{"formula": "Sn5STe4", "sg": "Imm2", "case": "at 2 GPa", "xc": "DFT (PBEsol)", "mean atomic volume [Å³/atom]": 29}
{"formula": "Ag-Cu-Sn compound Ag₉Cu₃Sn₄", "sg": "Pm", "case": "(010) plane strained biaxially by -1.5%", "xc": "r2SCAN meta-GGA", "mean atomic volume [Å³/atom]": 17}
{"formula": "Li-V-Os-Sn compound LiVOsSn", "sg": "F4̄3m", "xc": "optB88-vdW", "mean atomic volume [Å³/atom]": 15}
{"formula": "Y-Zn-Sn compound YZnSn", "sg": "P6₃/mmc", "case": "(0001) plane strained biaxially by +1%", "xc": "MACE-MPA-0 (machine-learned potential)", "mean atomic volume [Å³/atom]": 23}